DFT results

According to SevenNet-0 (machine-learned potential), Pd₅AuCu₄ (space group Amm2) has a volume of 14 Å³/atom.
According to DFT-PBEsol, NiAu₂ (space group I4/mmm) has a lattice constant a of 2.841 Å, a lattice constant c of 10.98 Å, a density of 16.95 g/cm³, a mean distance to the nearest neighbour of 2.628 Å and a shortest distance between two atoms of 2.628 Å.
According to DFT (r2SCAN), a neutral Si-on-Ge antisite defect (Si_Ge) in GeSi₅ (space group P2/c) (Ge-rich limit, 48-atom supercell) has a formation energy of 0.0 eV.
According to HSEsol, a (110) slab of Sc₄PdIn₃ (space group P4/mmm) (11.6 Å thick film) has a density of states within about 0.2 eV of the Fermi level of 0.493 states/eV per atom.
At the hybrid DFT (HSE06) level, a (100) slab of SrCuNiF₆ (space group C2) (5.4 Å thick film) shows an ionization energy of 8.5 eV.
At the PET-OMat-S (machine-learned potential) level, CrMo₂Au₁₂ (space group I4/m) shows an energy of mixing from CrAu4 and MoAu4 in the I4/m structure of -6.217 meV/atom.
At the DFT (r2SCAN) level, Hf2Ta2Se2TeS5 (space group Cm) shows a density of states within about 0.4 eV of the Fermi level of 0.373 states/eV per atom.
At the DFT (r2SCAN) level, a neutral missing Ta atom (v_Ta) in Ta₂TiO₆ (space group P4₂/mnm) (calculated in a cell of 36 atoms) shows a mean outward shift of the defect site's first shell of neighbours of 0.213 Å and a largest shift of a host atom of 0.285 Å.
According to DFT (r2SCAN), a Cd atom occupying an Au lattice site (Cd_Au) in LaAuS₂ (space group R3̄m) (1 out of 7) has a lattice constant a of 4.395 Å, a lattice constant c of 22.07 Å, a mean distance from the doped site to its 2 nearest neighbours of 2.610 Å and a change in volume per atom of -1.053 %.
According to DFT-PBEsol, a C atom occupying a N lattice site (C_N) in Co₈N (space group Fm3̄m) (1 out of 4) has a density of states within about 0.4 eV of the Fermi level of 1.059 states/eV per atom, a spin polarisation near the Fermi level of -51.51 %, a net spin moment of the cell of 43.37 μB and a largest spin moment on one atom of 1.897 μB.
According to rVV10, a (100) slab of Sr₂GeAsSb (space group P1̄) (13.5 Å thick film) has an electron affinity of 3.2 eV.
At the DFT-PBEsol level, a neutral C interstitial defect (Cᵢ) in Ti₅Ru₆Al (space group Immm) (calculated in a cell of 24 atoms) shows a density of states within about 0.4 eV of the Fermi level of 0.403 states/eV per atom.
At the vdW-DF2 level, a (110) slab of TaW₂Mo₄ (space group I4mm) (11.1 Å thick film) (remark: doubtful) shows a density of states within about 0.2 eV of the Fermi level of 0.743 states/eV per atom.
At the MS-B86bl level, a neutral In interstitial in Sr2In (space group P31m) (27-atom cell) shows a density of states within about 0.4 eV of the Fermi level of 0.779 states/eV per atom.
At the DFT (LDA) level, a neutral Ru vacancy in Y2Ru3Cu (space group R-3m) (24-atom cell, from the pure elements) (remark: doubtful: it includes the strain energy of another functional's geometry) shows a formation energy of 1.9 eV.
According to DFT (r2SCAN), a neutral missing In atom (v_In) (next to 3 Ag, 3 Au and 6 In) in Au₃Ag₇In₂ (space group P3m1) (calculated in a cell of 48 atoms) has a density of states within about 0.4 eV of the Fermi level of 0.284 states/eV per atom.
At the DFT-PBEsol level, a (010) slab of FrPbBi (space group Imm2) (10.8 Å thick film) shows an electron affinity of 3.3 eV.
According to rVV10, a sheet of PtSSe (space group C2/m) (1 layer) has a cleavage energy of 0.5 J/m2.
At the hybrid DFT (HSE06) level, a neutral missing Si atom (v_Si) (site 5 of 6) in ordered Sn₀.₅Si₁.₅GeC (space group Pm) (calculated in a cell of 32 atoms) shows a density of states within about 0.4 eV of the Fermi level of 0.165 states/eV per atom.
At the HSE12s level, a (100) slab of FrNa₂P (space group Pmmn) (5.0 Å thick film) shows an electron affinity of 1.8 eV.
At the DFT (r2SCAN) level, a neutral Ir-on-Ga antisite in Zr4IrGa (space group P4/mcc) (24-atom cell) shows a mean outward shift of the defect site's first shell of neighbours of -0.027 Å and a largest shift of a host atom of 0.035 Å.
According to hybrid DFT (HSE06), an Au atom occupying an Ag lattice site (Au_Ag) in AgGa₂Se₄ (space group P4̄2m) (1 out of 4) has a density of states within about 0.4 eV of the Fermi level of 0.370 states/eV per atom.
According to PET-OMAD-S (machine-learned potential), ScAuCuGa (space group F4̄3m) has a shear modulus (Hill average) of 14.15 GPa, a Young's modulus (Hill average) of 40.76 GPa, an elastic constant C11 of 119.6 GPa, an elastic constant C12 of 111.0 GPa, an elastic constant C44 of 29.46 GPa and a Poisson's ratio (Hill average) of 0.440.
At the optB86b-vdW level, a (112̄0) slab of RuRh₂ (space group P3̄m1) (4.0 Å thick film) shows a density of states within about 0.2 eV of the Fermi level of 1.612 states/eV per atom.